- low-density non-crystalline InGaZnO4 (mass density 4.75 g/cm³), O atom (bonded to 1 In, 1 Ga and 1 Zn at 1.85 to 2.19 Å), defect-free quenched configuration #1: LAK on r²SCAN geometries (remark: such values missed their lab check; a learned potential made the glass) ¹⁷O C_Q 4.47 MHz